DFT results

Q: What does r2SCAN+rVV10 give for a surface Hf atom (bonded to 7 O, and to F of the adsorbate; 4.5 Å below the adsorbate-free surface's top heavy atom) beside reacted F2 (split into 2 × F (on Hf)) on amorphous HfO$_{2}$ with a surface fluorine density of 6.7 nm⁻² (adsorbate coverage of 0.84 per nm²) (remark: one small patch, and a learned potential made the glass; the surface is metastable, as it has a lower form; other products may be lower)?
A: The minimum Hf–O bond length is 2.00 Å, the longest Hf–O bond is 2.31 Å and the distance from surface Hf to the bonded F atom of the adsorbate is 2.34 Å.